Computed values

DFT (PBEsol) gives ErCu2In(110) (space group Fm-3m, cubic) (9.2 Å thin film) an electronic DOS in a window of about ±0.2 eV centered on the Fermi energy of 2.281 states/eV per atom, a degree of spin polarisation around EF of -75.36 % and a largest atomic spin magnetic moment of 2.548 Bohr magnetons.
HSE06 hybrid DFT predicts that In6AlP6As (space group R3m, rhombohedral) has a calculated maximum gap around the Fermi energy of 1.228 eV and a calculated energy of the lowest unoccupied state relative to the highest occupied state of 1.228 eV.
r2SCAN meta-GGA gives a P_N center (site 1 of 2) in ScHf5N6 (space group C2/m, monoclinic) (1 out of 18) an electronic DOS in a window of about ±0.4 eV centered on the Fermi energy of 0.291 states/eV per atom.
B3PW91 gives Ta substituting for Ge in Ge (space group P-3m1) (1 in 36) (remark: doubtful: the k-mesh, or the interpolation on it, may be too coarse) a calculated maximum gap around the Fermi energy of 0.613 eV, a calculated energy of the lowest unoccupied state relative to the highest occupied state of 0.613 eV, a net spin magnetic moment per cell of 3 Bohr magnetons and a largest atomic spin magnetic moment of 1.034 Bohr magnetons.